Relaxed structures from a DFT study of Sn at the coincidence interface of Rh(111) with N-terminated TiN(111)

They can include metastable forms and reference structures, such as a clean host or a free molecule. Learned potentials proposed many of the starting structures, and made any amorphous part.

A periodic cell (N52Rh95SnTi39), relaxed in r2SCAN with the first 42 atoms held:
187
Lattice="10.7495 0 0 -5.3747 9.3093 0 -5.3747 3.1031 21.6533" pbc="T T T"
Ti 5.374 3.112 17.783
Ti -2.484 3.81 17.783
Ti 0.38 4.551 17.793
Ti 3.301 5.223 17.793
Ti -4.519 5.936 17.786
Ti -1.626 6.723 17.834
Ti 1.259 7.416 17.793
Ti -6.606 8.067 17.834
Ti -0.823 9.596 17.786
Ti -8.7 10.267 17.783
Ti -5.842 10.967 17.786
Ti -2.952 11.709 17.834
Ti -3.728 8.833 17.927
N 0.761 2.892 18.72
N 3.7 3.566 18.724
N -1.254 5.034 18.724
N 1.647 5.73 18.673
N -6.202 6.382 18.72
N -0.368 7.916 18.72
N 2.494 8.59 18.724
N -3.282 7.118 18.843
N -5.437 9.304 18.843
N -2.466 10.077 18.843
N -4.146 4.289 18.853
N 0.416 10.743 18.853
N -7.455 11.467 18.853
Rh -2.357 3.338 20.601
Rh 0.396 3.372 20.629
Rh 3.08 3.438 20.626
Rh -5.03 3.458 20.601
Rh -1.055 5.634 20.626
Rh -6.436 5.826 20.629
Rh -3.788 5.757 20.551
Rh -2.447 7.959 20.623
Rh 0.23 7.992 20.629
Rh -7.835 8.117 20.626
Rh -5.126 8.16 20.623
Rh -1.035 10.319 20.551
Rh -9.172 10.393 20.601
Rh -6.362 10.422 20.551
Rh -3.612 10.38 20.623
Rh 1.647 5.73 20.652
Rh 2.976 1.827 1.135
Rh 0.29 1.86 1.136
Rh 1.611 4.166 1.133
Rh -2.398 6.532 1.136
Rh 0.306 6.549 1.127
Rh 3.027 6.483 1.127
Rh 5.68 6.488 1.137
Rh -1.026 8.841 1.132
Rh 4.365 8.83 1.132
Rh 5.687 1.849 1.153
Rh 8.367 1.859 1.153
Rh 4.323 4.143 1.154
Rh -1.066 4.211 1.152
Rh 7.016 4.177 1.158
Rh -3.728 8.833 1.156
Rh 1.688 8.84 1.153
Rh -1.028 1.078 3.313
Rh 1.647 1.077 3.324
Rh 4.322 1.085 3.312
Rh 7.026 1.073 3.337
Rh -2.377 3.409 3.342
Rh 0.309 3.407 3.322
Rh 2.987 3.405 3.337
Rh 5.677 3.406 3.342
Rh -3.72 5.738 3.333
Rh -1.033 5.74 3.339
Rh 1.65 5.721 3.306
Rh 4.334 5.735 3.326
Rh -5.067 8.059 3.325
Rh -2.38 8.063 3.326
Rh 0.306 8.055 3.32
Rh 2.997 8.054 3.333
Rh -1.037 2.623 5.516
Rh 1.647 2.627 5.529
Rh 4.338 2.63 5.531
Rh 7.025 2.625 5.538
Rh -2.381 4.955 5.538
Rh 0.306 4.95 5.511
Rh 2.997 4.953 5.514
Rh 5.69 4.955 5.524
Rh -3.722 7.287 5.534
Rh -1.036 7.293 5.533
Rh 1.653 7.267 5.488
Rh 4.343 7.284 5.53
Rh -5.066 9.616 5.525
Rh -2.385 9.618 5.525
Rh 0.285 9.628 5.494
Rh 3.011 9.624 5.51
Rh 0.324 1.831 7.723
Rh 2.997 1.875 7.724
Rh 5.633 1.922 7.743
Rh 8.39 1.852 7.747
Rh -3.685 4.203 7.736
Rh -1.009 4.154 7.71
Rh 1.658 4.185 7.702
Rh 4.355 4.225 7.713
Rh -5.047 6.532 7.729
Rh -2.368 6.503 7.727
Rh 0.29 6.471 7.715
Rh 3.009 6.479 7.707
Rh -6.376 8.828 7.726
Rh -3.726 8.838 7.703
Rh -1.107 8.843 7.731
Sn 1.619 8.847 7.745
Rh -2.316 3.316 9.913
Rh 0.389 3.347 9.891
Rh 3.07 3.473 9.888
Rh 5.747 3.522 9.908
Rh -1.022 5.636 9.897
Rh 1.651 5.739 9.869
Rh 4.36 5.83 9.902
Rh -2.433 8.007 9.921
Rh 0.17 7.997 9.934
Rh -5.092 8.133 9.93
Rh 2.937 8.076 9.931
Rh -3.645 10.383 9.921
Rh -3.664 5.718 9.963
Rh -6.458 10.354 9.965
Rh 1.546 10.441 9.965
Rh -1.036 10.453 9.952
N -2.026 2.16 11.689
N -4.18 4.336 11.693
N -3.315 7.172 11.675
N -5.381 9.301 11.675
N -2.507 10.023 11.678
N 0.371 10.694 11.699
N 0.792 2.872 11.798
N 3.657 3.543 11.803
N -1.258 5.079 11.807
N 4.544 6.424 11.805
N -0.413 7.901 11.834
N 2.52 8.572 11.816
N 1.642 5.732 11.851
Ti 7.016 2.63 12.619
Ti 4.107 1.861 12.737
Ti -0.855 3.395 12.691
Ti 2.029 4.045 12.728
Ti 4.912 4.735 12.691
Ti -2.944 5.522 12.74
Ti -0.013 6.237 12.737
Ti 2.906 6.91 12.733
Ti -4.977 7.648 12.744
Ti -2.092 8.349 12.75
Ti 0.86 9.066 12.701
Ti -6.994 9.803 12.735
Ti -4.138 10.505 12.736
N 5.37 3.1 14.029
N -2.5 3.817 14.026
N 2.057 10.275 14.031
N 2.464 2.377 14.071
N 0.398 4.536 14.089
N 3.3 5.249 14.089
N -4.553 5.977 14.06
N -1.674 6.694 14.076
N 1.233 7.404 14.095
N -6.613 8.12 14.073
N -3.734 8.834 14.066
N -0.85 9.552 14.066
N -5.795 10.973 14.059
Ti -4.149 4.283 15.237
Ti 0.418 10.748 15.239
Ti -7.464 11.472 15.236
Ti 0.795 2.849 15.265
Ti 3.716 3.554 15.262
Ti -1.277 5.023 15.262
Ti 1.645 5.729 15.264
Ti -6.185 6.435 15.266
Ti -3.313 7.178 15.295
Ti -0.428 7.906 15.269
Ti 2.494 8.614 15.264
Ti -5.372 9.298 15.292
Ti -2.509 10.024 15.294
N 2.056 4.054 16.437
N -0.013 6.211 16.437
N 2.891 6.925 16.437
N -3.73 2.627 16.462
N -0.849 3.34 16.455
N 4.96 4.766 16.456
N -2.909 5.484 16.469
N -4.963 7.644 16.502
N -2.085 8.36 16.502
N 0.821 9.084 16.456
N -7.042 9.797 16.468
N -4.145 10.495 16.502
N -1.241 11.22 16.468

A periodic cell (N52Rh95SnTi39), relaxed in r2SCAN with the first 42 atoms held:
187
Lattice="10.7495 0 0 -5.3747 9.3093 0 -5.3747 3.1031 21.6533" pbc="T T T"
Ti 5.374 3.112 17.783
Ti -2.484 3.81 17.783
Ti 0.38 4.551 17.793
Ti 3.301 5.223 17.793
Ti -4.519 5.936 17.786
Ti -1.626 6.723 17.834
Ti 1.259 7.416 17.793
Ti -6.606 8.067 17.834
Ti -0.823 9.596 17.786
Ti -8.7 10.267 17.783
Ti -5.842 10.967 17.786
Ti -2.952 11.709 17.834
Ti -3.728 8.833 17.927
N 0.761 2.892 18.72
N 3.7 3.566 18.724
N -1.254 5.034 18.724
N 1.647 5.73 18.673
N -6.202 6.382 18.72
N -0.368 7.916 18.72
N 2.494 8.59 18.724
N -3.282 7.118 18.843
N -5.437 9.304 18.843
N -2.466 10.077 18.843
N -4.146 4.289 18.853
N 0.416 10.743 18.853
N -7.455 11.467 18.853
Rh -2.357 3.338 20.601
Rh 0.396 3.372 20.629
Rh 3.08 3.438 20.626
Rh -5.03 3.458 20.601
Rh -1.055 5.634 20.626
Rh -6.436 5.826 20.629
Rh -3.788 5.757 20.551
Rh -2.447 7.959 20.623
Rh 0.23 7.992 20.629
Rh -7.835 8.117 20.626
Rh -5.126 8.16 20.623
Rh -1.035 10.319 20.551
Rh -9.172 10.393 20.601
Rh -6.362 10.422 20.551
Rh -3.612 10.38 20.623
Rh 1.647 5.73 20.652
Rh 2.976 1.826 1.135
Rh 0.29 1.86 1.136
Rh -1.067 4.21 1.149
Rh 1.612 4.161 1.127
Rh -2.399 6.529 1.131
Rh 0.307 6.545 1.13
Rh 3.024 6.478 1.128
Rh 5.678 6.485 1.135
Rh -1.026 8.842 1.133
Rh 1.684 8.839 1.149
Rh 4.363 8.829 1.136
Rh 5.685 1.846 1.157
Rh 8.366 1.858 1.157
Rh 4.321 4.138 1.154
Rh 7.014 4.173 1.157
Rh -3.729 8.832 1.155
Rh -1.037 1.069 3.329
Rh 1.648 1.072 3.323
Rh 4.331 1.074 3.332
Rh 7.024 1.068 3.342
Rh -2.378 3.406 3.341
Rh 0.308 3.392 3.305
Rh 2.984 3.402 3.338
Rh 5.674 3.403 3.341
Rh -3.721 5.733 3.334
Rh -1.035 5.736 3.332
Rh 1.648 5.728 3.322
Rh 4.331 5.731 3.325
Rh -5.069 8.054 3.323
Rh -2.391 8.062 3.306
Rh 0.306 8.052 3.319
Rh 3.005 8.055 3.317
Rh -1.04 2.615 5.515
Rh 1.641 2.615 5.52
Rh 4.337 2.621 5.536
Rh 7.026 2.625 5.535
Rh 0.301 4.927 5.49
Rh -2.384 4.951 5.539
Rh 2.995 4.95 5.523
Rh 5.687 4.953 5.523
Rh -3.727 7.284 5.524
Rh -1.057 7.296 5.5
Rh 1.665 7.294 5.493
Rh 4.343 7.284 5.519
Rh -5.072 9.604 5.534
Rh -2.39 9.608 5.525
Rh 0.302 9.613 5.525
Rh 2.996 9.611 5.528
Rh 0.322 1.822 7.724
Rh 8.369 1.811 7.732
Rh 2.994 1.864 7.727
Rh 5.649 1.876 7.733
Rh -1.035 4.109 7.722
Rh 1.677 4.139 7.708
Rh -3.691 4.191 7.736
Rh 4.355 4.211 7.71
Rh -2.41 6.498 7.734
Sn 0.305 6.498 7.732
Rh 3.033 6.508 7.712
Rh 5.695 6.528 7.727
Rh -3.725 8.829 7.7
Rh 4.325 8.823 7.722
Rh -1.089 8.874 7.732
Rh 1.632 8.863 7.713
Rh -2.332 3.286 9.914
Rh 0.383 3.346 9.896
Rh 3.074 3.456 9.892
Rh 5.741 3.493 9.892
Rh -1.062 5.607 9.926
Rh 1.697 5.701 9.908
Rh 4.36 5.817 9.904
Rh -2.423 7.994 9.92
Rh -5.099 8.12 9.916
Rh 0.217 8.069 9.934
Rh 2.896 8.081 9.892
Rh -3.653 10.372 9.918
Rh 1.533 10.394 9.901
Rh -3.678 5.698 9.983
Rh -6.458 10.342 9.962
Rh -1.042 10.449 9.98
N -2.024 2.158 11.688
N -4.176 4.344 11.685
N -3.312 7.173 11.677
N -5.379 9.304 11.667
N -2.499 10.026 11.674
N 0.383 10.695 11.69
N 0.794 2.873 11.802
N 3.658 3.546 11.809
N -1.251 5.077 11.834
N 4.545 6.429 11.802
N -0.414 7.89 11.816
N 2.528 8.569 11.805
N 1.636 5.734 11.874
Ti 7.017 2.627 12.601
Ti 4.111 1.867 12.742
Ti -0.853 3.391 12.699
Ti 2.03 4.042 12.735
Ti 4.916 4.738 12.692
Ti -2.942 5.524 12.75
Ti -0.015 6.239 12.747
Ti 2.91 6.911 12.732
Ti -4.973 7.652 12.739
Ti -2.086 8.35 12.744
Ti 0.867 9.062 12.697
Ti -6.994 9.804 12.735
Ti -4.136 10.502 12.736
N 5.373 3.102 14.026
N -2.498 3.817 14.03
N 2.058 10.276 14.026
N 2.468 2.377 14.072
N 0.4 4.534 14.098
N 3.303 5.249 14.092
N -4.553 5.978 14.06
N -1.674 6.696 14.079
N 1.235 7.408 14.096
N -6.612 8.121 14.072
N -3.731 8.835 14.064
N -0.846 9.552 14.062
N -5.793 10.972 14.059
Ti -4.148 4.281 15.237
Ti 0.421 10.749 15.237
Ti -7.464 11.473 15.236
Ti 0.798 2.847 15.267
Ti 3.718 3.555 15.263
Ti -1.275 5.025 15.268
Ti 1.647 5.731 15.267
Ti -6.183 6.436 15.265
Ti -3.313 7.181 15.294
Ti -0.428 7.909 15.269
Ti 2.493 8.614 15.261
Ti -5.372 9.299 15.291
Ti -2.506 10.024 15.293
N 2.057 4.055 16.437
N -0.011 6.212 16.439
N 2.892 6.926 16.437
N -3.729 2.627 16.463
N -0.848 3.339 16.456
N 4.962 4.767 16.455
N -2.908 5.484 16.469
N -4.962 7.645 16.502
N -2.084 8.361 16.502
N 0.822 9.085 16.455
N -7.041 9.797 16.467
N -4.144 10.495 16.502
N -1.24 11.22 16.468

A periodic cell (N52Rh95SnTi39), relaxed in r2SCAN with the first 42 atoms held:
187
Lattice="10.7495 0 0 -5.3747 9.3093 0 -5.3747 3.1031 21.6533" pbc="T T T"
Ti 5.374 3.112 17.783
Ti -2.484 3.81 17.783
Ti 0.38 4.551 17.793
Ti 3.301 5.223 17.793
Ti -4.519 5.936 17.786
Ti -1.626 6.723 17.834
Ti 1.259 7.416 17.793
Ti -6.606 8.067 17.834
Ti -0.823 9.596 17.786
Ti -8.7 10.267 17.783
Ti -5.842 10.967 17.786
Ti -2.952 11.709 17.834
Ti -3.728 8.833 17.927
N 0.761 2.892 18.72
N 3.7 3.566 18.724
N -1.254 5.034 18.724
N 1.647 5.73 18.673
N -6.202 6.382 18.72
N -0.368 7.916 18.72
N 2.494 8.59 18.724
N -3.282 7.118 18.843
N -5.437 9.304 18.843
N -2.466 10.077 18.843
N -4.146 4.289 18.853
N 0.416 10.743 18.853
N -7.455 11.467 18.853
Rh -2.357 3.338 20.601
Rh 0.396 3.372 20.629
Rh 3.08 3.438 20.626
Rh -5.03 3.458 20.601
Rh -1.055 5.634 20.626
Rh -6.436 5.826 20.629
Rh -3.788 5.757 20.551
Rh -2.447 7.959 20.623
Rh 0.23 7.992 20.629
Rh -7.835 8.117 20.626
Rh -5.126 8.16 20.623
Rh -1.035 10.319 20.551
Rh -9.172 10.393 20.601
Rh -6.362 10.422 20.551
Rh -3.612 10.38 20.623
Rh 1.647 5.73 20.652
Rh 2.969 1.825 1.13
Rh 0.282 1.858 1.131
Rh 4.314 4.14 1.148
Rh -1.07 4.207 1.15
Rh 1.603 4.161 1.127
Rh -2.403 6.528 1.129
Rh 0.301 6.544 1.123
Rh 3.018 6.48 1.128
Rh 5.673 6.487 1.133
Rh -1.032 8.841 1.131
Rh 1.683 8.836 1.149
Rh 4.359 8.829 1.133
Rh 5.679 1.844 1.152
Rh 8.365 1.856 1.153
Rh 7.011 4.174 1.151
Rh -3.735 8.832 1.152
Rh -1.048 1.063 3.329
Rh 1.634 1.07 3.312
Rh 4.32 1.074 3.322
Rh 7.015 1.065 3.33
Rh -2.388 3.401 3.333
Rh 0.296 3.402 3.317
Rh 2.974 3.406 3.323
Rh 5.665 3.406 3.324
Rh -3.732 5.734 3.324
Rh -1.043 5.731 3.324
Rh 1.64 5.732 3.319
Rh 4.323 5.733 3.32
Rh 0.298 8.05 3.311
Rh 2.986 8.048 3.334
Rh -5.08 8.053 3.322
Rh -2.394 8.056 3.311
Rh -1.054 2.616 5.519
Rh 1.613 2.63 5.488
Rh 4.324 2.628 5.501
Rh 7.028 2.635 5.494
Rh -2.393 4.948 5.519
Rh 0.288 4.944 5.509
Rh 2.982 4.952 5.511
Rh 5.676 4.954 5.509
Rh -3.736 7.281 5.526
Rh -1.053 7.262 5.487
Rh 1.633 7.284 5.515
Rh 4.328 7.279 5.526
Rh -5.084 9.605 5.532
Rh -2.401 9.605 5.508
Rh 0.289 9.613 5.503
Rh 2.978 9.609 5.535
Rh 2.952 1.884 7.641
Rh 5.669 1.899 7.643
Rh 0.304 1.821 7.728
Rh 8.346 1.806 7.733
Rh -1.025 4.137 7.709
Rh -3.692 4.188 7.702
Rh 1.641 4.178 7.697
Rh 4.334 4.22 7.689
Rh -2.379 6.481 7.706
Rh 0.285 6.49 7.691
Rh 2.967 6.513 7.705
Rh 5.684 6.532 7.719
Rh -3.738 8.829 7.696
Rh -1.08 8.798 7.653
Rh 1.59 8.831 7.707
Rh 4.305 8.827 7.726
Rh 5.72 3.533 9.842
Sn -1.099 10.374 9.827
Rh -2.367 3.29 9.893
Rh 0.374 3.336 9.89
Rh 3.071 3.476 9.878
Rh -1.04 5.626 9.886
Rh -3.686 5.675 9.935
Rh 1.629 5.726 9.866
Rh 4.339 5.825 9.89
Rh -2.471 7.945 9.911
Rh 0.198 7.985 9.885
Rh -5.118 8.126 9.912
Rh 2.878 8.094 9.888
Rh -3.684 10.36 9.934
Rh 1.468 10.4 9.935
Rh -6.494 10.351 9.963
N -2.017 2.156 11.68
N -4.167 4.33 11.691
N -3.305 7.184 11.692
N -5.37 9.301 11.675
N 0.805 2.865 11.794
N 3.679 3.518 11.812
N -1.25 5.081 11.8
N 1.649 5.731 11.844
N 4.549 6.425 11.791
N -0.4 7.915 11.809
N 2.533 8.577 11.802
N -2.491 10.048 11.765
N 0.392 10.716 11.783
Ti 7.042 2.634 12.624
Ti -0.842 3.396 12.687
Ti 2.046 4.043 12.717
Ti 4.925 4.737 12.679
Ti -2.933 5.53 12.733
Ti -0.003 6.24 12.728
Ti 2.915 6.914 12.727
Ti -4.97 7.651 12.738
Ti 0.877 9.063 12.709
Ti -6.984 9.803 12.737
Ti -4.128 10.503 12.745
Ti -2.075 8.349 12.751
Ti 4.128 1.883 12.855
N 5.38 3.11 14.047
N -2.488 3.819 14.025
N 2.072 10.275 14.043
N 2.462 2.384 14.092
N 0.405 4.541 14.084
N 3.306 5.249 14.085
N -4.547 5.978 14.057
N -1.668 6.695 14.073
N 1.239 7.405 14.09
N -6.606 8.12 14.069
N -3.729 8.833 14.075
N -0.837 9.543 14.09
N -5.792 10.976 14.066
Ti -4.149 4.282 15.233
Ti -7.453 11.473 15.243
Ti 0.804 2.852 15.262
Ti 3.72 3.566 15.278
Ti -1.274 5.025 15.262
Ti 1.647 5.732 15.26
Ti -6.182 6.437 15.26
Ti -3.309 7.174 15.297
Ti -0.421 7.909 15.269
Ti 2.503 8.611 15.266
Ti -5.371 9.296 15.295
Ti -2.506 10.022 15.311
Ti 0.433 10.747 15.261
N 2.057 4.058 16.439
N -0.008 6.21 16.437
N 2.894 6.923 16.436
N -3.723 2.63 16.469
N -0.845 3.342 16.456
N 4.965 4.771 16.459
N -2.903 5.486 16.469
N -4.961 7.644 16.501
N -2.083 8.358 16.506
N 0.827 9.082 16.462
N -7.038 9.797 16.47
N -4.143 10.495 16.506
N -1.237 11.221 16.476

A slab (N52Rh96SnTi39), relaxed in r2SCAN with the first 42 atoms held:
188
Lattice="10.7495 0 0 -5.3747 9.3093 0 0 0 32.72" pbc="T T F"
Ti 4.55 0.288 12.48
Ti 7.422 0.958 12.477
Ti -0.469 1.658 12.48
Ti 2.421 2.4 12.529
Ti 5.373 3.112 12.477
Ti 8.263 3.81 12.477
Ti 0.378 4.551 12.488
Ti 3.299 5.223 12.488
Ti 6.228 5.936 12.48
Ti -1.627 6.724 12.529
Ti 1.257 7.416 12.488
Ti 4.141 8.067 12.529
Ti -3.73 8.833 12.622
N 0.759 2.892 13.415
N 3.698 3.566 13.418
N -1.256 5.034 13.418
N 1.645 5.73 13.367
N 4.545 6.382 13.415
N -0.37 7.916 13.415
N 2.493 8.59 13.418
N 2.907 0.768 13.537
N 5.789 1.435 13.547
N 8.667 2.158 13.547
N 6.601 4.289 13.547
N -3.284 7.118 13.537
N 5.31 9.304 13.537
Rh 4.339 1.011 15.246
Rh 9.76 1.114 15.246
Rh 6.96 5.757 15.246
Rh 1.761 1.071 15.317
Rh 6.95 1.084 15.296
Rh 8.39 3.339 15.296
Rh 0.394 3.373 15.324
Rh 3.078 3.438 15.32
Rh 5.717 3.459 15.296
Rh -1.057 5.635 15.32
Rh 1.645 5.73 15.347
Rh 4.311 5.826 15.324
Rh -2.448 7.959 15.317
Rh 0.228 7.992 15.324
Rh 2.913 8.118 15.32
Rh 5.621 8.16 15.317
Sn 6.197 5.985 4.914
N 6.59 4.375 6.446
N 2.882 0.702 6.502
N 5.783 1.444 6.489
N 8.663 2.158 6.49
N 0.817 2.863 6.499
N 3.728 3.592 6.523
N -1.269 5.027 6.523
N 1.66 5.738 6.487
N 4.615 6.428 6.452
N -3.369 7.116 6.458
N -0.436 7.882 6.491
N 2.481 8.586 6.491
N 5.371 9.289 6.534
Ti 9.079 0.491 7.291
Ti 1.235 1.204 7.302
Ti 4.125 1.893 7.292
Ti 7.017 2.632 7.255
Ti -0.831 3.342 7.285
Ti 2.049 4.058 7.283
Ti 0.005 6.217 7.281
Ti 2.893 6.925 7.256
Ti -2.076 8.352 7.273
Ti 0.822 9.072 7.273
Ti 4.912 4.736 7.403
Ti -2.855 5.481 7.411
Ti 5.767 7.697 7.426
N 4.53 0.237 8.777
N 7.434 0.962 8.763
N -0.423 1.673 8.794
N 2.465 2.379 8.793
N 5.371 3.112 8.773
N 8.251 3.829 8.774
N 0.413 4.535 8.782
N 3.312 5.262 8.778
N 6.197 5.974 8.835
N -1.673 6.692 8.786
N 1.233 7.398 8.766
N 4.135 8.107 8.786
N -3.73 8.821 8.803
Ti 5.786 1.434 9.933
Ti 8.664 2.172 9.935
Ti 0.806 2.868 9.935
Ti 1.656 5.73 9.913
Ti -0.411 7.884 9.93
Ti 2.498 8.617 9.935
Ti 10.74 0.011 9.994
Ti 2.869 0.704 9.972
Ti 3.706 3.544 9.96
Ti 6.599 4.29 9.966
Ti -1.256 5.023 9.963
Ti 4.547 6.435 9.968
Ti -3.315 7.167 10.001
N -0.84 3.339 11.147
N 2.055 4.056 11.123
N -0.006 6.214 11.12
N 2.884 6.926 11.123
N 0.817 9.079 11.136
N 9.077 0.484 11.159
N 1.234 1.188 11.186
N 4.132 1.909 11.159
N 7.019 2.621 11.162
N 4.955 4.769 11.155
N -2.898 5.484 11.171
N 5.784 7.651 11.195
N -2.079 8.361 11.185
Rh 0.304 0.335 17.485
Rh 3.019 0.28 17.485
Rh 5.675 0.287 17.488
Rh 8.348 0.323 17.488
Rh -1.029 2.632 17.488
Rh 1.682 2.632 17.505
Rh 4.36 2.63 17.488
Rh 7.02 2.627 17.512
Rh -2.398 4.929 17.488
Rh 0.308 4.948 17.509
Rh 2.991 4.963 17.509
Rh 5.665 4.963 17.488
Rh -1.056 7.248 17.504
Rh -3.761 7.266 17.485
Rh 1.637 7.281 17.508
Rh 4.311 7.312 17.504
Rh 0.303 1.847 19.679
Rh 2.99 1.847 19.689
Rh 5.676 1.851 19.68
Rh 8.364 1.852 19.68
Rh -1.045 4.178 19.684
Rh 1.646 4.175 19.695
Rh 4.335 4.178 19.684
Rh 7.019 4.179 19.68
Rh -2.39 6.507 19.689
Rh 0.298 6.508 19.695
Rh 2.992 6.509 19.695
Rh 5.68 6.51 19.679
Rh -3.73 8.833 19.682
Rh -1.047 8.835 19.679
Rh 1.645 8.836 19.685
Rh 4.336 8.837 19.689
Rh 1.647 1.077 21.893
Rh 4.336 1.074 21.89
Rh 7.023 1.077 21.893
Rh 9.709 1.08 21.89
Rh 0.301 3.407 21.889
Rh 2.991 3.402 21.892
Rh 5.678 3.401 21.893
Rh 8.363 3.404 21.893
Rh -1.042 5.731 21.892
Rh 1.646 5.731 21.892
Rh 4.332 5.728 21.889
Rh 7.018 5.73 21.89
Rh -2.384 8.058 21.892
Rh 0.306 8.058 21.889
Rh 2.991 8.06 21.893
Rh 5.676 8.058 21.892
Rh 0.302 0.302 24.071
Rh 2.989 0.299 24.071
Rh 5.677 0.299 24.07
Rh 8.366 0.301 24.072
Rh -1.042 2.63 24.07
Rh 1.644 2.628 24.07
Rh 4.332 2.625 24.071
Rh 7.02 2.628 24.072
Rh -2.389 4.957 24.071
Rh 0.299 4.957 24.074
Rh 2.988 4.953 24.074
Rh 5.674 4.955 24.07
Rh -3.731 7.283 24.071
Rh -1.042 7.284 24.07
Rh 1.647 7.283 24.075
Rh 4.333 7.282 24.07
Rh 0.304 1.852 26.224
Rh 2.994 1.852 26.224
Rh 5.68 1.853 26.225
Rh 8.366 1.853 26.225
Rh -1.04 4.179 26.225
Rh 1.649 4.179 26.224
Rh 4.337 4.179 26.225
Rh 7.023 4.179 26.225
Rh -2.384 6.506 26.224
Rh 0.304 6.507 26.224
Rh 2.993 6.507 26.224
Rh 5.68 6.507 26.224
Rh -3.726 8.834 26.224
Rh -1.038 8.835 26.224
Rh 1.649 8.836 26.226
Rh 4.336 8.836 26.224
